Ga4TeSeS2 [Cm]; revPBE0+SOC; calculated energy gap: 2.43 eV
K2NaRhH6 [P-3m1]; r²SCAN; a-axis lattice constant: 5.821 angstrom; lattice parameter c: 5.624 angstrom; density: 2.115 g/cm³; average nearest-neighbor distance: 1.942 angstrom; avg. distance from K to its 9 NNs: 2.855 angstrom
Ba3SrZn2Bi2Sb2 [Pm]; HSE; modulus of rigidity (Hill average): 16.18 GPa; Hill-averaged Young's modulus: 41.46 GPa; Hill-averaged Poisson ratio: 0.281; isotropic aggregate VP: 3.002 km s⁻¹; vt (polycrystal): 1.657 km s⁻¹; Debye temperature ΘD from the average sound velocity: 165.9 K
NaCuHgHfSSe3 [P1]; r²SCAN; cell volume per atom: 26.3 A^3/atom
ZnSiN2 [I-42d], +1% biaxial strain in the (001) plane; GGA-PBEsol; strain-induced change in total energy: 1.526 meV/atom; mean in-plane stress (negative in compression): 2.675 GPa
Al5AgSe8 [F-43m]; GGA-PBEsol; heat of formation: -0.75 eV/atom
YZn6Sb [P4/mmm]; r²SCAN; cell volume per atom: 18.8 A^3/atom
HfCrC [P3m1]; r²SCAN; heat of formation: -0.30 eV/atom
MgHf2Ir3 [P4/mmm], on the lattice of MgNb2Ir3; r²SCAN; density of states N(E) averaged over approximately EF ± 0.2 eV: 0.436 states/eV per atom; directionally averaged bare plasma frequency: 6.336 eV; bare in-plane plasma frequency ωp,ab: 5.954 eV; intraband plasma frequency ωp (E ∥ c): 7.038 eV; direction-averaged resistivity scaling figure of merit (ρ0λ): 9.822 10⁻¹⁶ Ω m²; bulk resistivity × MFP, basal plane: 10.65 10⁻¹⁶ Ω m²
Sn3S5Se [P31m]; HSE06+D3(BJ); lowest Γ-point phonon frequency excluding acoustic modes (imaginary reported as negative): 68.07 cm^-1
NaCd2AlSe3S [Cm]; r²SCANh; calculated energy gap: 2.55 eV
Sc3Pd2Zn3 [P-62m]; GGA-PBEsol; cell volume per atom: 17.6 A^3/atom
In3Ga2AsSb4 [Imm2]; PET-MAD-S 1.6 (machine-learned potential) (remark: without LO-TO splitting); highest phonon wavenumber at q = 0 (without LO–TO splitting): 217 cm^-1
Sc4As3Se [Cmmm], on the lattice of Sc4As3S; r²SCAN; λep: 0.170; electron mean free path (EMFP) at 300 K: 15.54 nm
HgCd4Se4Te [Imm2]; r²SCAN; cell volume per atom: 30.2 A^3/atom
VGeO4 [I-4]; GGA-PBEsol; vt (polycrystal): 1.930 km s⁻¹; Debye temperature ΘD from the average sound velocity: 241.8 K
Cu4Sb [I4/m]; PBEsol+D3(BJ) (remark: doubtful: it includes the strain energy of another functional's geometry); heat of formation: 0.05 eV/atom
ZrTe2 [R-3m], at 3 GPa; r²SCAN+D3(BJ); lowest Γ-point phonon frequency excluding acoustic modes (imaginary reported as negative): 105.2 cm^-1
Sn3Pt2S8Se2 [P3m1], -1.5% uniaxial strain along [11-20]; optPBE-vdW; strain-induced change in total energy: 1.951 meV/atom; σ (uniaxial, tension positive): -1.784 GPa
Li2In2SeS3 [C2]; r²SCAN; calculated energy gap: 2.50 eV
La2Ga3C [Imm2]; GGA-PBEsol; density: 6.932 g/cm³; average nearest-neighbor distance: 2.467 angstrom; a-axis lattice constant: 3.946 angstrom; unit cell dimension b: 8.936 angstrom; lattice parameter c: 6.780 angstrom; mean bond length between the Ga site and its 3 nearest neighbours: 2.328 angstrom
RhPd5 [P4/mmm], -2% biaxial strain in the (100) plane; PET-OMat-S (machine-learned potential); lowest Γ-point phonon frequency excluding acoustic modes (imaginary reported as negative): 70.56 cm^-1
TiWAlC [P-3m1]; PET-MAD-S 1.6 (machine-learned potential); heat of formation: -0.42 eV/atom
ZrPt2S3Se3 [P3m1]; r²SCAN+D3(BJ)+SOC; calculated lowest direct bandgap: 1.000 eV